First-principles data

## LaPd8Cu4 (space group C2/m), Cd_Pd center (12-fold site), 1/16 substitution
r2SCAN meta-GGA results
substitution energy: -0.35 eV

## Ti4GaGe7 (space group C2), Si_Ge center (site 1 of 5), 1/28 substitution
DFT (PBEsol) results
substitution energy: -0.11 eV

## Cs2Cu2ZrTe4 (space group C222), Hf substituting for Zr, 1 in 4
HSE06 hybrid DFT results
substitution energy: 0.21 eV

## LaPdGaAl (space group R3m), Cd_Ga center, 1/8 substitution
vdW-DF2 results
remark: doubtful: it includes the strain energy of another functional's geometry
substitution energy: 0.77 eV

## Au2AgSn (space group P4/mmm), Pt_Ag center, 1/8 substitution
r2SCAN meta-GGA results
substitution energy: -0.16 eV

## Zr2SnPtSe8 (space group P3m1), As substituting for Se (site 3 of 8), 1 in 32
PET-OMAD-S+D3(BJ) (machine-learned potential) results
substitution energy: 1.67 eV

## stannite Cu2CdSnSe4 (space group I-42m), As_Se center, 1/16 substitution
DFT (PBEsol) results
substitution energy: 0.97 eV

## FeGa3 (space group P42/mnm), Pt substituting for Fe, 1 in 8
SevenNet-l3i5 (machine-learned potential) results
substitution energy: -0.69 eV

## KNaPdSe2 (space group Cmc2_1), Ag_Pd center, 1/6 substitution
DFT (PBEsol) results
substitution energy: 0.96 eV

## Mg4YCu (space group Cmmm), Cd_Mg center (site 2 of 6), 1/32 substitution
PET-OMat-S (machine-learned potential) results
substitution energy: -0.33 eV

## rock-salt YN (space group Fm-3m), Ce_Y center, 1/16 substitution
DFT (PBEsol) results
substitution energy: 0.38 eV

## In5Ga2P2As5 (space group Cm), S substituting for P (next to 1 Ga and 3 In), 1 in 6
optPBE-vdW results
remark: doubtful: it includes the strain energy of another functional's geometry
substitution energy: -0.34 eV